formula & case & functional & remark & defect level (+2/0) above E$_V$ of a-Si$_3$N$_4$ [eV] & defect level (+1/0) above E$_V$ of a-Si$_3$N$_4$ [eV] \\
\hline
O vacancy in the near-interface region of a SiO$_2$/Si$_3$N$_4$ heterostructure & 1.4 Å from interface 2 in a-SiO$_2$, coordinated by 2 Si & r²SCAN & one site in one model; one charge is only metastable; the defect moves or rebonds away from this site; the same calculation in HSE06 missed its lab check & -0.32 & -0.61 \\